Calculated properties

TM run on MoMn2Ga (P4/mmm), (110) surface, 4.2 Å film (remark: doubtful: it includes the strain energy of another functional's geometry) finished: surface energy = 2.13 J/m2
HSE run on Hg₂SiTe₄ (I4̄2m) finished: theoretical smallest direct gap = 1.414 eV, hole mass (harmonic mean over directions) = 0.230 m_e
rSCAN run on TiVO₄ (I4₁md) finished: magnetic moment = 0.17 μB/atom
r²SCAN run on ordered Ga₀.₅Al₀.₅P₀.₅Sb₀.₅ (P4̄m2), neutral antisite aluminum on the gallium sublattice, 32-atom cell, from the pure elements finished: formation energy = -0.26 eV
HSE run on SrMgAl₃ (I4̄m2), neutral magnesium monovacancy, 45-atom cell finished: density of states within about 0.4 eV of the Fermi level = 0.263 states/eV per atom
r²SCAN run on MgInBi (F-43m), neutral Bi interstitial, 24-atom cell, from the pure elements (remark: doubtful) finished: formation energy = 1.70 eV
HISS run on Zr4InC2S (P-6m2), (11-20) surface, 5.0 Å film (remark: doubtful: it includes the strain energy of another functional's geometry) finished: surface energy = 2.34 J/m2
LDA+SOC run on α-Sn, substitutional lead impurity, 1 in 32 finished: density of states within about 0.4 eV of the Fermi level = 0.106 states/eV per atom
rVV10 run on ordered In₀.₈₇₅Ga₀.₁₂₅Te₀.₃₇₅Se₀.₆₂₅ (P3m1), neutral indium monovacancy (site 1 of 7), 48-atom cell (remark: doubtful) finished: net spin moment of the cell = 0.331 μB, largest spin moment on one atom = 0.034 μB
r2SCAN+SOC run on La₂AsSe (C2/c) finished: density of states within about 0.4 eV of the Fermi level = 0.416 states/eV per atom
r2SCAN+SOC run on SrTiSn3 (P63/mmc), (11-20) surface, 10.4 Å film (remark: doubtful: it includes the strain energy of another functional's geometry) finished: surface energy = 0.97 J/m2
SevenNet-l3i5 (machine-learned potential) run on AuCu5Zn2 (Pbam), Ni substituting for Au, 1 in 4 finished: substitution energy = -0.04 eV
HSE run on ordered Ba₀.₇₅Sr₀.₂₅O (Cmmm), sulfur dopant on an oxygen site (next to 4 Ba and 2 Sr), 6.25% S finished: theoretical widest gap near the Fermi level = 3.426 eV, theoretical gap between filled and empty levels = 3.426 eV
HSE run on (010) LaCuO₃ surface (Ama2), 19.0 Å film finished: surface energy = 0.98 J/m2
GGA-PBEsol run on V2MoGe6 (C222), (001) surface, 13.2 Å film finished: work function = 4.36 eV
r²SCAN run on MgYPd₅P₂ (P4/mmm) finished: volume = 15.8 Å³/atom
HSE run on SrSc₂Te₄ (P2₁/m) finished: theoretical widest gap near the Fermi level = 0.793 eV, theoretical gap between filled and empty levels = 0.793 eV
r2SCAN+SOC run on NaBa₃Ru₂O₉ (P3̄m1), neutral antisite sodium on the barium sublattice (site 1 of 2), 30-atom cell, from the pure elements finished: formation energy = 4.29 eV
mBEEF run on (110) Ti₄RuAg surface (P4/mmm), 8.5 Å film (remark: doubtful: it includes the strain energy of another functional's geometry) finished: surface energy = 2.05 J/m2
r²SCAN run on LuHOSe (P21/m), (010) surface, 3.9 Å film finished: ionization potential = 5.13 eV
r2SCAN+SOC run on YPt₂Cu (P4/mmm), neutral antisite yttrium on the platinum sublattice, 32-atom cell, from the pure elements (remark: doubtful: it includes the strain energy of another functional's geometry) finished: formation energy = 2.32 eV
GGA-PBEsol run on (110) NbRhSb surface (F4̄3m), 6.5 Å film finished: work function = 4.44 eV
GGA-PBEsol run on CaGaBSnO6 (R3) (remark: doubtful) finished: hole mass (harmonic mean over directions) = 1.306 m_e
GGA-PBEsol run on KNbO₃ (Amm2), tin dopant on a niobium site, 1 in 8 (remark: doubtful) finished: net spin moment of the cell = 0.339 μB, largest spin moment on one atom = 0.024 μB